Relaxed structures from a DFT study of Bi on Al's site in Al7BN8 (Cm)

They can include metastable forms and reference structures, such as a clean host or a free molecule. Learned potentials proposed many of the starting structures, and made any amorphous part.

A periodic cell (Al41B6BiN48, charge +2), relaxed in r2SCAN with forces of up to 0.16 eV/Å left:
96
Lattice="9.7657 0 0.0055 4.8829 -9.1373 0.0027 -0.0177 0 -10.5579" pbc="T T T"
N 12.832 -6.095 -10.539
N 8.021 -3.017 -10.54
Al 9.894 -3.037 -10.538
N 5.294 -7.632 -9.636
Bi 7.411 -7.632 -9.617
N 10.305 -7.591 -9.631
Al 12.23 -7.583 -9.637
Al 2.486 -4.6 -9.63
N 5.492 -4.561 -9.637
N 10.381 -4.57 -9.62
Al 7.361 -4.455 -9.622
Al 2.481 -1.582 -9.635
N 5.495 -1.574 -9.622
Al 7.368 -1.561 -9.621
N 10.378 -1.479 -9.636
Al 4.949 -4.583 -7.853
Al 9.839 -1.538 -7.851
Al 4.869 -7.608 -7.789
Al 9.953 -7.618 -7.797
N 12.746 -7.499 -7.79
N 3.041 -4.703 -7.798
Al 9.84 -4.547 -7.846
N 7.922 -4.448 -7.798
N 7.926 -1.658 -7.795
Al 4.952 -1.524 -7.848
N 3.028 -1.389 -7.798
N 8.002 -7.747 -7.58
N 5.709 -9.132 -7.014
N 5.542 -6.104 -6.999
N 10.595 -6.064 -6.991
B 12.212 -6.072 -6.971
Al 2.499 -3.059 -6.978
N 5.709 -3.056 -7.016
B 7.332 -3.036 -6.984
N 10.43 -3.04 -6.991
N 5.55 -0.027 -6.978
Al 7.38 -0.033 -6.963
Al 7.37 -6.027 -6.908
B 2.441 -0.065 -6.921
N 12.748 -6.094 -5.399
N 7.864 -3.045 -5.406
N 2.976 -0.023 -5.385
Al 4.878 -6.092 -5.268
N 3.143 -3.056 -5.265
Al 5.016 -3.052 -5.26
Al 9.763 -3.044 -5.278
Al 4.884 -0.017 -5.266
N 8.026 -0.003 -5.252
N 8.025 -6.082 -5.218
Al 9.901 -6.083 -5.235
Al 0.13 -0.006 -5.246
Al 12.259 -7.652 -4.371
N 5.503 -7.592 -4.36
Al 7.376 -7.585 -4.365
N 10.376 -7.646 -4.365
N 5.501 -4.597 -4.36
Al 7.374 -4.582 -4.364
Al 2.499 -4.538 -4.372
N 10.386 -4.534 -4.357
Al 2.493 -1.588 -4.369
N 10.385 -1.552 -4.354
N 5.505 -1.51 -4.361
Al 7.382 -1.493 -4.367
Al 4.958 -7.631 -2.589
Al 9.843 -7.605 -2.591
Al 9.85 -4.576 -2.588
Al 4.959 -4.549 -2.591
Al 4.966 -1.551 -2.593
Al 9.845 -1.52 -2.583
N 12.813 -7.75 -2.525
N 7.917 -7.485 -2.509
N 7.923 -4.693 -2.527
N 3.046 -4.447 -2.526
N 3.049 -1.678 -2.536
N 7.932 -1.392 -2.521
B 7.331 -6.061 -1.809
Al 2.493 -0.04 -1.788
N 5.717 -0.005 -1.772
B 7.336 -0.002 -1.759
N 5.712 -6.094 -1.737
N 10.439 -6.094 -1.742
Al 12.271 -6.098 -1.731
B 2.46 -3.07 -1.734
N 5.553 -3.05 -1.712
N 10.598 -3.051 -1.733
Al 7.389 -3.034 -1.704
N 0.664 0 -1.708
N 7.947 -5.927 -0.222
N 2.997 -3.076 -0.127
N 3.22 -0.169 -0.077
N 7.812 -0.001 -0.117
Al 4.935 -6.04 -0.019
Al 9.869 -6.042 -0.02
Al 4.892 -3.055 -0.004
Al 9.692 -0.051 -0.031
Al 5.135 -0.043 -0.007

A periodic cell (Al41B6BiN48), relaxed in r2SCAN with forces of up to 0.21 eV/Å left:
96
Lattice="9.7657 0 0.0055 4.8829 -9.1373 0.0027 -0.0177 0 -10.5579" pbc="T T T"
N 8.023 -3.005 -10.546
Al 9.894 -3.044 -10.538
N 5.507 -4.581 -9.652
Al 7.395 -4.501 -9.679
Al 2.512 -1.553 -9.652
N 4.971 -7.665 -9.639
Bi 7.314 -7.597 -9.584
N 10.371 -7.591 -9.627
Al 12.344 -7.588 -9.643
Al 2.47 -4.59 -9.633
N 10.373 -4.575 -9.622
N 5.498 -1.586 -9.625
Al 7.358 -1.567 -9.633
N 10.396 -1.484 -9.65
Al 4.973 -4.605 -7.868
Al 9.838 -4.56 -7.854
Al 4.956 -1.54 -7.857
Al 9.872 -1.527 -7.862
Al 9.943 -7.65 -7.798
Al 4.843 -7.616 -7.799
N 3.056 -4.711 -7.805
N 7.925 -4.471 -7.812
N 7.95 -1.657 -7.811
N 3.049 -1.419 -7.801
N 12.718 -7.49 -7.732
N 8.089 -7.801 -7.435
N 5.725 -9.121 -7.007
N 5.56 -6.123 -7.005
N 10.593 -6.071 -6.99
B 12.203 -6.105 -6.969
Al 2.51 -3.065 -6.994
N 5.719 -3.073 -7.024
B 7.343 -3.058 -7.002
N 10.435 -3.047 -7.002
N 5.572 -0.067 -6.971
Al 7.389 -0.043 -6.958
B 7.387 -9.128 -6.881
Al 7.407 -6.1 -6.918
N 12.758 -6.102 -5.389
N 7.869 -3.047 -5.43
Al 4.89 -6.103 -5.278
N 3.14 -3.067 -5.273
Al 5.012 -3.056 -5.27
Al 9.767 -3.057 -5.291
N 2.975 -0.057 -5.313
Al 4.877 -0.024 -5.271
N 8.017 -6.073 -5.199
Al 9.889 -6.096 -5.244
Al 0.147 -0.011 -5.249
N 8.04 -0.013 -5.246
N 10.388 -7.654 -4.377
Al 12.27 -7.659 -4.369
N 5.51 -7.596 -4.357
N 5.493 -4.599 -4.368
Al 7.366 -4.572 -4.385
Al 2.504 -4.549 -4.379
N 10.394 -4.543 -4.368
Al 2.488 -1.609 -4.353
N 10.377 -1.57 -4.357
N 5.508 -1.523 -4.361
Al 7.384 -1.503 -4.375
Al 7.388 -7.589 -4.349
Al 4.977 -7.627 -2.58
Al 9.838 -7.614 -2.602
Al 4.967 -4.557 -2.588
N 7.92 -4.638 -2.585
Al 9.836 -4.576 -2.599
Al 4.954 -1.554 -2.591
Al 9.847 -1.524 -2.584
N 12.826 -7.751 -2.528
N 7.93 -7.496 -2.523
N 3.054 -4.445 -2.541
N 3.039 -1.697 -2.538
N 7.933 -1.397 -2.539
N 10.443 -6.098 -1.778
Al 12.263 -6.095 -1.752
B 7.378 -6.005 -1.764
Al 2.515 -0.038 -1.76
N 5.709 -0.01 -1.786
B 7.323 -0.023 -1.754
N 5.715 -6.086 -1.723
B 2.466 -3.072 -1.736
N 5.553 -3.051 -1.714
N 10.597 -3.058 -1.737
Al 7.393 -3.029 -1.711
N 0.672 -0.009 -1.711
N 8.014 -5.852 -0.33
N 7.775 -0.043 -0.165
N 2.999 -3.082 -0.13
N 3.256 -0.178 -0.088
Al 4.893 -6.065 -0.011
Al 9.863 -6.065 -0.038
N 12.803 -6.049 -0.015
Al 4.892 -3.066 -0.001
Al 9.658 -0.066 -0.04
Al 5.128 -0.027 0.001

A periodic cell (Al41B6BiN48, charge -2), relaxed in r2SCAN with forces of up to 0.17 eV/Å left:
96
Lattice="9.7657 0 0.0055 4.8829 -9.1373 0.0027 -0.0177 0 -10.5579" pbc="T T T"
Al 4.88 -3.067 -10.537
N 8.016 -3.068 -10.52
Al 9.881 -3.045 -10.524
Al 5.163 -0.031 -10.544
Al 2.533 -1.483 -9.66
N 4.702 -7.64 -9.591
N 10.45 -7.602 -9.619
Al 12.441 -7.574 -9.624
Al 2.445 -4.573 -9.627
N 5.502 -4.591 -9.645
Al 7.437 -4.634 -9.611
N 10.35 -4.573 -9.608
N 5.526 -1.604 -9.599
Al 7.377 -1.6 -9.624
N 10.397 -1.48 -9.643
Bi 7.272 -7.486 -9.52
Al 4.97 -4.596 -7.862
Al 9.86 -1.515 -7.854
Al 4.808 -7.61 -7.772
Al 9.891 -7.646 -7.821
N 3.041 -4.702 -7.798
Al 9.787 -4.557 -7.843
N 7.95 -1.585 -7.804
Al 4.954 -1.534 -7.844
N 3.045 -1.448 -7.787
N 7.898 -4.298 -7.714
N 12.687 -7.46 -7.641
N 8.06 -7.934 -7.409
Al 7.437 -6.102 -7.07
N 5.698 -9.134 -6.983
N 5.551 -6.116 -6.998
N 10.566 -6.066 -6.981
Al 2.498 -3.073 -6.988
N 5.695 -3.051 -6.996
B 7.346 -3.033 -6.97
N 10.424 -3.04 -6.986
N 5.559 -0.057 -6.955
B 12.179 -6.122 -6.948
B 2.515 -0.044 -6.874
Al 7.37 -0.014 -6.934
N 12.749 -6.09 -5.355
N 7.858 -3.011 -5.392
Al 4.889 -6.097 -5.277
N 7.999 -6.077 -5.269
N 3.124 -3.065 -5.255
Al 4.994 -3.047 -5.256
Al 9.753 -3.047 -5.277
N 2.97 -0.085 -5.284
Al 4.866 -0.022 -5.26
Al 9.863 -6.093 -5.25
Al 0.128 -0.015 -5.236
N 8.021 -0.011 -5.212
N 5.5 -7.595 -4.356
Al 7.381 -7.593 -4.391
N 10.38 -7.646 -4.371
N 5.485 -4.593 -4.367
Al 7.361 -4.577 -4.427
Al 2.489 -4.547 -4.365
N 10.379 -4.543 -4.363
Al 12.262 -7.648 -4.348
Al 2.476 -1.608 -4.327
N 10.367 -1.566 -4.332
N 5.493 -1.518 -4.335
Al 7.37 -1.499 -4.341
Al 4.973 -7.623 -2.572
Al 9.834 -7.616 -2.593
N 7.925 -7.504 -2.576
Al 4.957 -4.558 -2.583
N 7.91 -4.631 -2.638
Al 9.819 -4.58 -2.591
Al 4.938 -1.547 -2.559
Al 9.845 -1.519 -2.556
N 12.829 -7.737 -2.523
N 3.045 -4.435 -2.54
N 3.025 -1.694 -2.523
N 7.935 -1.419 -2.521
N 10.436 -6.099 -1.773
B 7.397 -6.025 -1.815
N 5.731 -0.011 -1.79
N 5.559 -9.136 -1.688
N 5.689 -6.085 -1.735
Al 12.251 -6.085 -1.747
B 2.465 -3.056 -1.714
N 5.547 -3.054 -1.703
Al 7.393 -3.062 -1.692
N 10.587 -3.059 -1.725
B 7.33 -0.054 -1.728
Al 2.536 -0.01 -1.707
N 8.011 -5.883 -0.46
N 7.779 -0.091 -0.187
N 2.992 -3.063 -0.116
N 3.369 -0.18 -0.103
Al 4.864 -6.068 0
Al 9.827 -6.094 -0.009
N 12.777 -5.997 -0.031
Al 9.671 -0.029 -0.002

A periodic cell (Al41B6BiN48, charge -4), relaxed in r2SCAN with forces of up to 0.20 eV/Å left:
96
Lattice="9.7657 0 0.0055 4.8829 -9.1373 0.0027 -0.0177 0 -10.5579" pbc="T T T"
Al 4.868 -3.069 -10.549
N 7.997 -3.076 -10.508
Al 9.862 -3.028 -10.529
Al 5.139 -0.04 -10.547
Al 12.436 -7.576 -9.686
Al 2.452 -4.564 -9.696
N 4.705 -7.624 -9.612
N 10.435 -7.6 -9.645
N 5.503 -4.59 -9.648
Al 7.438 -4.642 -9.606
N 10.352 -4.563 -9.631
N 5.51 -1.609 -9.592
Al 7.361 -1.613 -9.601
Al 2.52 -1.467 -9.64
N 10.381 -1.466 -9.634
Bi 7.252 -7.459 -9.528
N 3.037 -4.683 -7.879
Al 4.96 -4.598 -7.867
Al 9.789 -4.552 -7.862
Al 4.789 -7.596 -7.785
Al 9.887 -7.647 -7.841
N 7.942 -1.595 -7.777
Al 4.945 -1.536 -7.837
Al 9.854 -1.51 -7.845
N 3.037 -1.441 -7.767
N 12.662 -7.485 -7.729
N 7.902 -4.287 -7.71
N 8.056 -7.929 -7.422
Al 7.424 -6.096 -7.063
N 5.687 -9.127 -6.988
N 5.535 -6.114 -6.982
N 10.537 -6.067 -7.029
B 12.179 -6.125 -7.026
Al 2.505 -3.098 -6.981
N 5.691 -3.048 -6.997
B 7.362 -3.015 -6.964
N 10.428 -3.041 -6.994
N 5.556 -0.053 -6.962
Al 12.251 -9.127 -6.919
B 2.523 -0.043 -6.876
N 12.713 -6.079 -5.584
N 7.875 -2.998 -5.39
N 8.012 -6.075 -5.273
Al 9.892 -6.09 -5.263
Al 9.778 -3.054 -5.271
Al 4.991 -3.047 -5.254
N 2.984 -0.086 -5.294
Al 4.888 -0.008 -5.252
N 12.9 -9.1 -5.194
Al 4.822 -6.093 -5.225
N 3.124 -3.103 -5.241
Al 0.121 -0.006 -5.236
N 5.52 -7.61 -4.366
Al 7.389 -7.59 -4.384
N 10.401 -7.635 -4.376
N 5.509 -4.573 -4.38
Al 7.372 -4.573 -4.421
N 10.403 -4.547 -4.371
Al 12.333 -7.504 -4.267
Al 2.561 -4.68 -4.29
Al 2.484 -1.622 -4.325
N 10.37 -1.56 -4.338
N 5.496 -1.515 -4.338
Al 7.378 -1.473 -4.331
Al 4.874 -7.56 -2.6
Al 9.871 -7.622 -2.597
N 7.95 -7.49 -2.573
Al 4.858 -4.625 -2.616
N 7.935 -4.647 -2.635
Al 9.857 -4.566 -2.598
Al 4.923 -1.566 -2.559
Al 9.826 -1.493 -2.557
N 3.015 -1.61 -2.523
N 7.924 -1.485 -2.515
N 12.769 -7.971 -2.412
N 2.986 -4.211 -2.444
Al 12.341 -6.079 -1.945
N 10.478 -6.093 -1.804
B 7.418 -6.029 -1.813
N 5.703 -0.052 -1.774
N 5.542 -9.1 -1.7
Al 7.402 -9.102 -1.703
N 5.737 -6.088 -1.716
N 5.527 -3.091 -1.717
Al 7.374 -3.102 -1.697
B 2.46 -2.98 -1.703
N 10.556 -3.008 -1.714
B 7.328 -0.095 -1.716
N 8.051 -5.882 -0.457
Al 9.875 -6.087 -0.055
N 12.776 -5.994 -0.119
N 2.983 -3.011 -0.086
N 3.344 -0.167 -0.087
N 7.768 -0.134 -0.139
Al 4.859 -6.058 -0.027
Al 9.655 -0.02 -0.017

A periodic cell (Al41B6BiN48, charge -3, atomic moments summing to 0.4 μB), relaxed in r2SCAN with forces of up to 0.16 eV/Å left:
96
Lattice="9.7657 0 0.0055 4.8829 -9.1373 0.0027 -0.0177 0 -10.5579" pbc="T T T"
Al 4.873 -3.065 -10.546
N 8.005 -3.07 -10.516
Al 9.871 -3.033 -10.529
Al 5.151 -0.033 -10.548
Al 12.439 -7.574 -9.66
Al 2.45 -4.566 -9.667
Al 2.525 -1.471 -9.652
N 4.704 -7.629 -9.604
N 10.445 -7.598 -9.637
N 5.504 -4.588 -9.65
Al 7.439 -4.638 -9.612
N 10.352 -4.566 -9.625
N 5.515 -1.604 -9.598
Al 7.366 -1.606 -9.614
N 10.388 -1.47 -9.64
Bi 7.262 -7.469 -9.528
Al 4.965 -4.594 -7.868
Al 9.788 -4.553 -7.858
Al 9.855 -1.512 -7.851
Al 4.798 -7.601 -7.781
Al 9.888 -7.644 -7.837
N 3.04 -4.688 -7.846
N 7.942 -1.593 -7.79
Al 4.947 -1.533 -7.843
N 3.038 -1.439 -7.778
N 12.673 -7.471 -7.69
N 7.9 -4.292 -7.716
N 8.057 -7.93 -7.421
Al 7.431 -6.097 -7.071
N 5.69 -9.129 -6.989
N 5.544 -6.113 -6.993
N 10.551 -6.065 -7.008
B 12.178 -6.125 -6.987
Al 2.5 -3.083 -6.989
N 5.692 -3.047 -6.999
B 7.355 -3.019 -6.972
N 10.425 -3.04 -6.993
N 5.555 -0.052 -6.962
B 2.519 -0.043 -6.879
Al 7.367 0 -6.932
N 12.73 -6.083 -5.486
N 7.865 -3.003 -5.393
Al 4.858 -6.094 -5.257
N 8.002 -6.075 -5.275
Al 9.875 -6.09 -5.26
N 3.121 -3.082 -5.251
Al 4.99 -3.045 -5.258
Al 9.765 -3.049 -5.277
N 2.975 -0.083 -5.291
Al 4.876 -0.013 -5.259
N 12.898 -9.123 -5.204
Al 0.121 -0.01 -5.24
N 5.504 -7.602 -4.362
Al 7.381 -7.59 -4.39
N 10.39 -7.638 -4.376
N 5.493 -4.582 -4.376
Al 7.364 -4.573 -4.428
N 10.391 -4.544 -4.37
Al 12.295 -7.579 -4.311
Al 2.523 -4.606 -4.331
Al 2.478 -1.612 -4.327
N 10.367 -1.561 -4.338
N 5.492 -1.515 -4.339
Al 7.372 -1.486 -4.337
Al 4.924 -7.594 -2.585
Al 9.85 -7.618 -2.598
N 7.935 -7.493 -2.577
Al 4.908 -4.589 -2.6
N 7.922 -4.639 -2.641
Al 9.836 -4.57 -2.597
Al 4.929 -1.555 -2.561
Al 9.833 -1.505 -2.558
N 12.794 -7.884 -2.457
N 3.013 -4.297 -2.485
N 3.018 -1.644 -2.523
N 7.928 -1.456 -2.52
Al 12.302 -6.08 -1.856
N 10.462 -6.095 -1.797
B 7.411 -6.025 -1.818
N 5.714 -0.03 -1.785
N 5.55 -9.117 -1.696
Al 7.41 -9.121 -1.704
N 5.712 -6.087 -1.725
N 5.537 -3.071 -1.713
Al 7.383 -3.082 -1.695
B 2.463 -3.015 -1.712
N 10.57 -3.03 -1.722
B 7.33 -0.066 -1.728
N 8.036 -5.881 -0.463
N 7.77 -0.113 -0.162
N 12.776 -5.994 -0.084
N 2.987 -3.031 -0.101
N 3.355 -0.168 -0.095
Al 4.862 -6.06 -0.014
Al 9.858 -6.088 -0.039
Al 9.66 -0.024 -0.012

A periodic cell (Al41B6BiN48, charge -1, atomic moments summing to 0.6 μB), relaxed in r2SCAN with forces of up to 0.40 eV/Å left:
96
Lattice="9.7657 0 0.0055 4.8829 -9.1373 0.0027 -0.0177 0 -10.5579" pbc="T T T"
N 8.024 -3.055 -10.541
Al 9.892 -3.054 -10.541
N 5.504 -4.588 -9.658
Al 7.413 -4.588 -9.66
Al 2.53 -1.517 -9.672
N 10.401 -1.488 -9.659
N 4.81 -7.647 -9.617
N 10.426 -7.6 -9.63
Al 12.424 -7.589 -9.645
Al 2.459 -4.588 -9.642
N 10.361 -4.586 -9.623
N 5.521 -1.601 -9.619
Al 7.375 -1.598 -9.64
Bi 7.272 -7.529 -9.537
Al 4.974 -4.608 -7.874
Al 9.826 -4.555 -7.853
Al 4.963 -1.548 -7.859
Al 9.873 -1.522 -7.869
Al 9.936 -7.663 -7.817
Al 4.82 -7.614 -7.786
N 3.049 -4.714 -7.812
N 7.923 -4.393 -7.772
N 7.957 -1.634 -7.817
N 3.055 -1.437 -7.808
N 12.701 -7.484 -7.692
N 8.091 -7.876 -7.434
N 5.72 -9.128 -7.007
N 5.552 -6.124 -7.002
Al 7.417 -6.117 -7.009
N 10.581 -6.073 -6.999
B 12.195 -6.116 -6.968
Al 2.515 -3.071 -7
N 5.717 -3.073 -7.022
B 7.36 -3.063 -7.003
N 10.441 -3.042 -7.003
N 5.576 -0.075 -6.97
Al 7.389 -0.04 -6.953
B 2.522 -0.021 -6.89
N 12.756 -6.102 -5.381
N 7.872 -3.039 -5.421
Al 4.891 -6.106 -5.278
N 8.011 -6.085 -5.253
Al 9.881 -6.101 -5.259
N 3.142 -3.071 -5.273
Al 5.014 -3.06 -5.273
Al 9.768 -3.056 -5.293
N 2.981 -0.075 -5.31
Al 0.147 -0.019 -5.252
Al 4.88 -0.033 -5.274
N 8.04 -0.022 -5.237
N 10.389 -7.656 -4.386
Al 12.273 -7.663 -4.37
N 5.51 -7.603 -4.36
Al 7.389 -7.597 -4.38
Al 2.504 -4.553 -4.383
N 5.498 -4.603 -4.375
Al 7.373 -4.585 -4.417
N 10.394 -4.549 -4.378
Al 2.492 -1.613 -4.351
N 10.382 -1.573 -4.355
N 5.509 -1.529 -4.356
Al 7.387 -1.511 -4.366
Al 4.98 -7.632 -2.58
Al 9.842 -7.623 -2.609
N 7.933 -7.512 -2.562
Al 4.969 -4.566 -2.595
N 7.923 -4.642 -2.621
Al 9.834 -4.584 -2.608
N 3.056 -4.447 -2.552
Al 4.953 -1.557 -2.583
Al 9.854 -1.528 -2.581
N 12.832 -7.754 -2.536
N 3.038 -1.704 -2.542
N 7.942 -1.418 -2.537
N 10.448 -6.105 -1.792
Al 12.265 -6.097 -1.762
B 7.399 -6.028 -1.796
N 5.729 -0.016 -1.799
B 7.334 -0.045 -1.754
N 5.712 -6.093 -1.736
B 2.472 -3.069 -1.734
N 5.556 -3.06 -1.718
Al 7.398 -3.054 -1.711
N 10.598 -3.065 -1.74
N 0.682 -0.012 -1.705
Al 2.537 -0.034 -1.739
N 8.026 -5.887 -0.407
N 7.782 -0.081 -0.185
N 2.999 -3.078 -0.132
N 3.336 -0.181 -0.107
Al 4.878 -6.064 -0.017
Al 9.862 -6.092 -0.041
N 12.792 -6.023 -0.036
Al 4.899 -3.068 0
Al 5.17 -0.033 0
Al 9.668 -0.049 -0.028

A periodic cell (Al41B6BiN48, charge +1, atomic moments summing to 0.7 μB), relaxed in r2SCAN with forces of up to 0.17 eV/Å left:
96
Lattice="9.7657 0 0.0055 4.8829 -9.1373 0.0027 -0.0177 0 -10.5579" pbc="T T T"
N 8.023 -3.005 -10.549
Al 9.894 -3.042 -10.542
N 5.499 -4.571 -9.651
Al 7.376 -4.473 -9.66
N 5.209 -7.651 -9.647
Bi 7.397 -7.581 -9.587
N 10.319 -7.591 -9.631
Al 12.247 -7.588 -9.644
Al 2.482 -4.601 -9.636
N 10.379 -4.579 -9.627
Al 2.493 -1.565 -9.641
N 5.496 -1.578 -9.628
Al 7.365 -1.559 -9.633
N 10.385 -1.487 -9.644
Al 4.963 -4.6 -7.865
Al 9.839 -4.562 -7.856
Al 4.955 -1.536 -7.854
Al 9.854 -1.54 -7.859
Al 4.866 -7.622 -7.806
Al 9.941 -7.645 -7.791
N 12.741 -7.504 -7.782
N 3.048 -4.714 -7.803
N 7.925 -4.468 -7.812
N 7.937 -1.667 -7.807
N 3.04 -1.409 -7.795
N 8.041 -7.802 -7.469
N 5.551 -6.121 -7.008
N 10.597 -6.077 -6.996
B 12.212 -6.089 -6.977
Al 2.505 -3.067 -6.985
N 5.714 -3.069 -7.024
N 10.433 -3.052 -7.002
B 7.339 -3.049 -6.998
N 5.566 -0.053 -6.973
N 0.834 0 -7.014
Al 7.39 -0.043 -6.966
Al 7.389 -6.072 -6.912
B 2.472 -0.042 -6.9
N 12.756 -6.105 -5.402
N 7.869 -3.049 -5.424
Al 4.886 -6.103 -5.279
N 3.144 -3.067 -5.269
Al 5.016 -3.058 -5.268
Al 9.768 -3.057 -5.289
N 2.978 -0.052 -5.339
Al 0.141 -0.015 -5.251
Al 4.882 -0.029 -5.266
N 8.035 -0.012 -5.254
N 8.025 -6.081 -5.209
Al 9.898 -6.094 -5.242
N 10.384 -7.655 -4.373
Al 12.266 -7.66 -4.374
N 5.508 -7.598 -4.363
Al 7.385 -7.592 -4.359
Al 2.507 -4.551 -4.378
N 5.498 -4.603 -4.371
Al 7.372 -4.578 -4.382
N 10.397 -4.544 -4.369
Al 2.49 -1.607 -4.357
N 10.38 -1.568 -4.358
N 5.512 -1.523 -4.361
Al 7.388 -1.501 -4.374
Al 4.968 -7.631 -2.591
Al 9.842 -7.609 -2.599
N 7.925 -4.658 -2.571
Al 4.965 -4.554 -2.596
Al 9.846 -4.575 -2.603
Al 4.963 -1.555 -2.593
Al 9.846 -1.524 -2.587
N 12.819 -7.752 -2.529
N 7.925 -7.49 -2.52
N 3.052 -4.447 -2.533
N 3.046 -1.687 -2.534
N 7.933 -1.392 -2.531
N 10.446 -6.095 -1.766
B 7.355 -6.03 -1.796
Al 2.501 -0.036 -1.772
N 5.714 -0.008 -1.776
B 7.332 -0.009 -1.76
N 5.712 -6.09 -1.741
Al 12.273 -6.098 -1.742
B 2.464 -3.07 -1.735
N 5.555 -3.053 -1.716
N 10.599 -3.056 -1.737
Al 7.393 -3.03 -1.714
N 0.665 -0.007 -1.717
N 7.975 -5.861 -0.32
N 2.998 -3.081 -0.126
N 3.219 -0.164 -0.076
N 7.806 -0.01 -0.133
Al 4.926 -6.059 -0.021
N 12.836 -6.088 0.006
Al 9.858 -6.05 -0.042
Al 4.892 -3.061 -0.006
Al 9.69 -0.055 -0.036
Al 5.111 -0.039 -0.007

A periodic cell (Al41B6BiN48, charge +2), relaxed in r2SCAN with forces of up to 0.21 eV/Å left:
96
Lattice="9.7657 0 0.0055 4.8829 -9.1373 0.0027 -0.0177 0 -10.5579" pbc="T T T"
Al 4.865 -3.04 -10.554
N 3.131 -0.027 -10.553
Al 4.995 -0.026 -10.553
N 12.896 -6.105 -10.523
N 8.016 -3.039 -10.529
Al 9.891 -3.049 -10.532
N 5.579 -7.642 -9.825
Al 7.485 -7.641 -9.695
Al 12.151 -7.588 -9.73
N 10.297 -7.59 -9.64
Al 2.485 -4.603 -9.649
N 5.486 -4.551 -9.628
N 10.377 -4.593 -9.629
Al 7.375 -4.528 -9.648
N 5.486 -1.552 -9.628
Al 7.359 -1.561 -9.648
Al 2.487 -1.495 -9.645
N 10.365 -1.483 -9.624
Bi 4.933 -7.626 -7.858
Al 9.833 -4.562 -7.862
Al 4.937 -4.49 -7.866
Al 9.805 -1.629 -7.869
Al 4.947 -1.508 -7.86
N 7.87 -7.74 -7.792
Al 9.816 -7.622 -7.844
N 12.582 -7.488 -7.81
N 3.032 -4.709 -7.791
N 7.924 -4.426 -7.802
N 7.91 -1.646 -7.8
N 3.043 -1.399 -7.791
N 10.376 -9.134 -6.98
N 10.557 -6.083 -6.993
Al 7.46 -6.05 -6.959
B 12.16 -6.024 -6.955
N 10.432 -3.077 -6.98
Al 2.499 -3.048 -6.969
N 5.71 -3.02 -7.002
B 7.335 -3.047 -6.981
B 2.532 -0.051 -6.966
N 5.598 -5.933 -6.899
N 0.882 -0.169 -6.921
Al 7.305 -0.068 -6.947
N 12.742 -6.089 -5.407
N 7.865 -3.044 -5.403
N 2.989 -0.01 -5.396
N 12.901 -9.135 -5.262
N 3.142 -3.052 -5.254
Al 9.762 -3.066 -5.268
N 8.025 -6.088 -5.233
Al 9.894 -6.093 -5.221
Al 4.862 -6.049 -5.189
Al 5.015 -3.03 -5.246
Al 0.113 -0.041 -5.17
Al 4.879 -0.001 -5.249
N 5.498 -7.588 -4.379
Al 7.388 -7.583 -4.36
Al 12.252 -7.648 -4.357
Al 2.491 -4.525 -4.351
Al 2.508 -1.572 -4.352
Al 7.38 -1.498 -4.353
N 10.382 -7.642 -4.346
N 5.512 -4.565 -4.341
Al 7.39 -4.591 -4.349
N 10.386 -4.548 -4.343
N 10.392 -1.583 -4.339
N 5.506 -1.494 -4.349
Al 4.965 -7.625 -2.588
Al 9.846 -7.602 -2.568
Al 9.85 -4.582 -2.567
Al 4.963 -4.531 -2.575
Al 4.967 -1.536 -2.572
Al 9.847 -1.538 -2.572
N 12.817 -7.743 -2.522
N 7.927 -7.486 -2.519
N 7.934 -4.692 -2.514
N 3.051 -4.44 -2.514
N 3.051 -1.66 -2.517
N 7.932 -1.393 -2.518
N 5.718 -6.081 -1.77
N 0.673 -0.009 -1.752
B 7.353 -6.08 -1.739
N 10.443 -6.094 -1.709
Al 12.278 -6.089 -1.71
N 10.602 -3.051 -1.721
B 2.463 -3.046 -1.715
N 5.556 -3.04 -1.699
Al 7.394 -3.044 -1.696
Al 2.513 -0.009 -1.719
N 5.719 0 -1.738
B 7.337 -0.004 -1.742
N 7.876 -6.07 -0.135
N 2.986 -3.05 -0.11
Al 9.747 -0.053 -0.067
N 7.86 0 -0.116
Al 9.763 -6.064 -0.013
Al 5.018 -6.04 -0.048
